{"compound": "amorphous Ga-Zn oxide (Ga:Zn = 1:1)", "system": "Zn atom (neighbours O at 1.91, 1.96, 2.03 and 2.05 Å; nearest metal Zn at 2.80 Å), defect-free, quenched sample 7", "method": "HSE06 ΔSCF on r2SCAN geometries", "remark": "not checked against measurements; a learned potential made the glass", "ΔBE(Zn 2p) relative to the Zn mean in the defect-free film [eV]": -0.06}
{"compound": "non-crystalline In-Zn oxide of metal composition In:Zn = 1:5", "system": "Zn atom (with a share of the trapped electrons; neighbours O at 1.95, 1.95 and 2.25 Å; nearest metal Zn at 2.35 Å; 2.14 Å from the defect) at an O vacancy holding one H (charge -1; as H on metal; the missing O was bonded to 1 In and 3 Zn; nearest metals Zn at 1.9 Å, Zn at 2.0 Å, Zn at 2.1 Å, In at 2.6 Å and Zn at 3.1 Å)", "method": "HSE06 ΔSCF on r2SCAN geometries", "remark": "not checked against measurements; a learned potential made the glass; metals trap two of the electrons, and in HSE06 such forms are almost never as stable as charge +1; without the cell's charged background, about 0.2 eV higher per unit of positive charge", "ΔBE(Zn 2p) relative to the Zn mean in the defect-free film [eV]": 0.23}
{"compound": "CuAu-I ordered InGaAs2", "space_group": "P-4m2", "system": "Te on As's site next to Zn on Ga's site, In and Ga in alternate (001) planes (the real alloy is mostly random), charge 0, atom: Zn with 3 As at 2.43 to 2.44 Å and 1 Te at 2.74 Å, part of the defect", "method": "HSE06 ΔSCF on r2SCAN geometries", "remark": "such values missed their lab check, which had only other elements; one k-point can split like atoms by about 0.3 eV", "Zn 2p core-level binding energy shift relative to substitutional Zn on the Ga site in charge state -1 [eV]": 0.44}
{"compound": "non-crystalline In-Zn oxide of metal composition In:Zn = 1:2", "system": "Zn atom (neighbours O at 1.94, 2.02 and 2.03 Å; H at 1.64 Å; nearest metal Zn at 2.62 Å; 1.64 Å from the defect) at an O vacancy with one H 3.9 Å away (charge -1; as H on metal; the missing O was bonded to 1 In and 3 Zn; the metals nearest to the vacant site are In at 1.7 Å, Zn at 1.8 Å, In at 2.4 Å, In at 2.5 Å and Zn at 3.2 Å)", "method": "r2SCAN ΔSCF", "remark": "not checked against measurements; a learned potential made the glass; it may ionize in a larger cell; metals trap two of the electrons, and in HSE06 such forms are almost never as stable as charge +1; includes a lasting rearrangement of the glass; without the cell's charged background, about 0.2 eV higher per unit of positive charge", "ΔBE(Zn 2p) relative to the Zn mean in the defect-free film [eV]": 0.39}
{"compound": "non-crystalline Ga-Zn oxide of metal composition Ga:Zn = 1:5", "system": "Zn atom (neighbours O at 1.93, 1.95 and 1.97 Å; H at 1.69 Å; nearest metal Zn at 2.63 Å; 1.69 Å from the defect) at interstitial H (charge -1; as H on metal; nearest metals Zn at 1.7 Å, Zn at 2.0 Å, Zn at 2.4 Å, Zn at 2.5 Å and Zn at 2.9 Å)", "method": "HSE06 ΔSCF on r2SCAN geometries", "remark": "not checked against measurements; a learned potential made the glass; usually not the lowest form at this charge; without the cell's charged background, about 0.2 eV higher per unit of positive charge", "ΔBE(Zn 2p) relative to the Zn mean in the defect-free film [eV]": -0.19}
{"compound": "non-crystalline Ga-Zn oxide of metal composition Ga:Zn = 2:1", "system": "Zn atom (neighbours O at 1.85, 1.93, 2.05 and 2.09 Å; nearest metal Ga at 2.68 Å), defect-free, quenched sample 8", "method": "LAK ΔSCF on r2SCAN geometries", "remark": "not checked against measurements; a learned potential made the glass", "ΔBE(Zn 2p) relative to the Zn mean in the defect-free film [eV]": -0.17}
{"compound": "a-InGaZnO4 (cooling rate 3 K/ps)", "system": "Zn atom (neighbours O at 2.00, 2.00, 2.19 and 2.28 Å; H at 1.59 Å; nearest metal Zn at 2.96 Å; 1.59 Å from the defect) at interstitial H (charge -1; as H on metal; nearest metals Zn at 1.6 Å, Ga at 1.7 Å, Zn at 3.0 Å, Ga at 3.2 Å and In at 3.3 Å)", "method": "r2SCAN ΔSCF", "remark": "not checked against measurements; a learned potential made the glass; usually not the lowest form at this charge; without the cell's charged background, about 0.2 eV higher per unit of positive charge", "ΔBE(Zn 2p) relative to the Zn mean in the defect-free film [eV]": 0.35}
{"compound": "amorphous In-Zn oxide (In:Zn = 1:1)", "system": "Zn atom (neighbours O at 2.00, 2.02, 2.04 and 2.08 Å; nearest metal Zn at 2.76 Å), defect-free, quenched sample 6", "method": "LAK ΔSCF on r2SCAN geometries", "remark": "not checked against measurements; a learned potential made the glass", "ΔBE(Zn 2p) relative to the Zn mean in the defect-free film [eV]": 0.43}
{"compound": "amorphous In-Ga-Zn oxide (In:Ga:Zn = 1:4:1)", "system": "nearest metal to an H on metal at interstitial H (charge -1)", "method": "r2SCAN ΔSCF", "remark": "not checked against measurements; a learned potential made the glass; without the cell's charged background, about 0.2 eV higher per unit of positive charge; some sites include a lasting rearrangement of the glass; most sites probably have a lower form", "ΔEB(Zn 2p) relative to the Zn average in the defect-free film (minimum of 5 Zn sites) [eV]": -0.31, "Zn 2p chemical shift with respect to the average Zn 2p binding energy in the defect-free film, highest of 5 sites where that atom is zinc [eV]": 0.55}
{"compound": "non-crystalline Ga-Zn oxide of metal composition Ga:Zn = 1:2", "system": "Zn atom (neighbours O at 1.92, 1.95 and 2.06 Å; H at 1.59 Å; nearest metal Zn at 2.82 Å; 1.59 Å from the defect) at interstitial H (charge -1; as H on metal; nearest metals Zn at 1.6 Å, Zn at 1.7 Å, Ga at 2.5 Å, Zn at 2.9 Å and Zn at 2.9 Å)", "method": "LAK ΔSCF on r2SCAN geometries", "remark": "not checked against measurements; a learned potential made the glass; usually not the lowest form at this charge; includes a lasting rearrangement of the glass; without the cell's charged background, about 0.2 eV higher per unit of positive charge", "ΔBE(Zn 2p) relative to the Zn mean in the defect-free film [eV]": -0.21}
{"compound": "amorphous oxide with a metal composition of In:Ga:Zn = 2:1:3", "system": "Zn atom (with a share of the trapped electrons; neighbours O at 1.95 and 2.01 Å; nearest metal Zn at 2.43 Å; 1.57 Å from the defect) at an O vacancy (charge 0; the missing O was bonded to 1 In, 1 Ga and 2 Zn; nearest metals Zn at 1.6 Å, Zn at 1.6 Å, In at 2.0 Å, Ga at 2.3 Å and Zn at 3.3 Å)", "method": "r2SCAN ΔSCF", "remark": "not checked against measurements; a learned potential made the glass", "ΔBE(Zn 2p) relative to the Zn mean in the defect-free film [eV]": 0.12}
{"compound": "amorphous SiO2 on amorphous InGaZnO4", "system": "Zn atom (bonded to 4 O at 1.88 to 2.08 Å; 2.0 Å from the defect's centre; 1.1 Å into the amorphous InGaZnO4 from the interface) at an O vacancy (charge +2; 2.2 Å into the amorphous InGaZnO4 from the interface) in a stack", "method": "r2SCAN ΔSCF on HSE06 geometries", "remark": "atoms' shifts narrowly missed their lab check; one small model of the interface; includes a wider rearrangement of the stack; an unsure alignment; the defect has rebonded away from its first site", "core-level shift (CLS) of Zn 2p from its mean binding energy inside the pristine (defect-free) amorphous InGaZnO4 [eV]": -0.02}
{"compound": "non-crystalline In-Zn oxide of metal composition In:Zn = 1:3", "system": "Zn atom (with a share of the trapped electrons; neighbours O at 1.98, 2.03 and 2.08 Å; nearest metal Zn at 2.49 Å; 2.49 Å from the defect) at interstitial H (charge -1; as a hydroxyl; nearest metals Zn at 2.2 Å, Zn at 2.4 Å, Zn at 2.5 Å, Zn at 2.5 Å and Zn at 2.6 Å)", "method": "r2SCAN ΔSCF", "remark": "not checked against measurements; a learned potential made the glass; it may ionize in a larger cell; metals trap two of the electrons, and in HSE06 such forms are almost never as stable as charge +1; without the cell's charged background, about 0.2 eV higher per unit of positive charge", "ΔBE(Zn 2p) relative to the Zn mean in the defect-free film [eV]": 0.24}
{"compound": "amorphous oxide with a metal composition of In:Ga:Zn = 3:1:2", "system": "Zn atom (neighbours O at 1.91, 2.01 and 2.05 Å; H at 1.67 Å; nearest metal Zn at 2.66 Å; 1.67 Å from the defect) at an O vacancy with one H 4.0 Å away (charge -1; as H on metal; the missing O was bonded to 2 In and 2 Zn; the metals nearest to the vacant site are In at 1.3 Å, In at 1.7 Å, In at 2.8 Å, Zn at 3.8 Å and Ga at 3.8 Å)", "method": "r2SCAN ΔSCF", "remark": "not checked against measurements; a learned potential made the glass; metals trap two of the electrons, and in HSE06 such forms are almost never as stable as charge +1; without the cell's charged background, about 0.2 eV higher per unit of positive charge", "ΔBE(Zn 2p) relative to the Zn mean in the defect-free film [eV]": 0.14}
{"compound": "amorphous oxide with a metal composition of In:Ga:Zn = 4:1:1", "system": "Zn atom (neighbours O at 1.93, 1.98, 2.00 and 2.40 Å; H at 1.69 Å; nearest metal Ga at 2.92 Å; 1.69 Å from the defect) at interstitial H (charge -1; as H on metal; nearest metals Zn at 1.7 Å, In at 1.8 Å, Ga at 2.8 Å, In at 3.3 Å and In at 3.4 Å)", "method": "HSE06 ΔSCF on r2SCAN geometries", "remark": "not checked against measurements; a learned potential made the glass; usually not the lowest form at this charge; without the cell's charged background, about 0.2 eV higher per unit of positive charge", "ΔBE(Zn 2p) relative to the Zn mean in the defect-free film [eV]": 0.35}
{"compound": "zinc-blende ZnS", "system": "(V_S–V_S) defect complex, charge +2, atom: Zn with 3 S at 2.23 to 2.26 Å, 2.9 Å from the defect", "method": "r2SCAN ΔSCF", "remark": "such values missed their lab check, which had only other elements", "Zn 2p binding energy shift with respect to the pristine bulk [eV]": 1.40, "Zn 2p initial-state CLS vs. defect-free bulk [eV]": 1.39, "final-state relaxation contribution to the Zn 2p BE shift from the perfect-lattice value [eV]": 0.01}
{"compound": "amorphous In-Ga-Zn oxide (In:Ga:Zn = 1:1:4)", "system": "Zn atom (with a share of the trapped electrons; neighbours O at 1.98, 2.04 and 2.07 Å; nearest metal Zn at 2.60 Å; 1.57 Å from the defect) at an O vacancy (charge 0; the missing O was bonded to 4 Zn; nearest metals Zn at 1.6 Å, Zn at 1.9 Å, Zn at 1.9 Å, Zn at 3.0 Å and In at 3.6 Å)", "method": "HSE06 ΔSCF on r2SCAN geometries", "remark": "not checked against measurements; a learned potential made the glass", "ΔBE(Zn 2p) relative to the Zn mean in the defect-free film [eV]": -0.18}
{"compound": "amorphous oxide with a metal composition of In:Ga:Zn = 3:2:1", "system": "metal with a share of the trapped electrons at an O vacancy (charge 0)", "method": "HSE06 ΔSCF on r2SCAN geometries", "remark": "not checked against measurements; a learned potential made the glass", "Zn 2p BE shift vs. the defect-free film's Zn mean (average of 5 Zn sites) [eV]": 0.06, "ΔEB(Zn 2p) relative to the Zn average in the defect-free film (minimum of 5 Zn sites) [eV]": -0.23, "Zn 2p chemical shift with respect to the average Zn 2p binding energy in the defect-free film, highest of 5 sites where that atom is zinc [eV]": 0.34, "1σ of the Zn 2p CLS (N = 5 sites with Zn as that atom) [eV]": 0.24}
{"compound": "all-amorphous Al2O3-on-InGaZn4O7 stack", "system": "Zn atom (bonded to 3 O at 1.97 to 2.08 Å and 1 Zn at 2.51 Å; 1.7 Å from the defect's centre; 2.2 Å into the amorphous InGaZn4O7 from the interface) at an O vacancy (charge 0; 1.4 Å into the amorphous InGaZn4O7 from the interface) in a stack", "method": "PBEsol ΔSCF on HSE06 geometries", "remark": "atoms' shifts narrowly missed their lab check; one small model of the interface", "Zn 2p CLS vs. the same atom with the defect absent [eV]": 0.03, "initial-state Zn 2p binding energy shift relative to the same atom in the defect-free structure [eV]": 0.64, "Zn 2p chemical shift due to final-state effects, relative to the same atom in the defect-free system [eV]": -0.61}
{"compound": "zinc-blende ZnSe", "space_group": "F-43m", "system": "Sn on Zn's site, charge 0, atom: Zn with 4 Se at 2.44 to 2.46 Å, 4.1 Å from the defect", "method": "HSE06 ΔSCF on r2SCAN geometries", "remark": "such values missed their lab check, which had only other elements", "Zn 2p binding energy shift with respect to the pristine bulk [eV]": 0.00}